Q: What does GW (G₀W₀@r²SCAN) give for trigonal ordered Sc$_{0.5}$Al$_{0.5}$N (space group P3m1) (-2.25% uniaxial strain along [11-20], other dimensions held)?
A: The calculated energy gap is 4.55 eV.

Task: estimate the rVV10 result for trigonal ordered TiS$_{1.25}$Te$_{0.75}$ (space group P3m1).
Answer: stiffness matrix element C33 43.76 GPa, stiffness matrix element C44 6.07 GPa and ν$_{VRH}$ 0.303